DFT results

Al4N3P in Amm2 was studied in PET-OMat-S (machine-learned potential) (remark: without LO-TO splitting), where its highest zone-center phonon frequency equals 649 cm⁻¹.

Ta8Ru in I4/mmm was studied in r2SCAN meta-GGA, where its formation energy equals -0.1 eV per atom.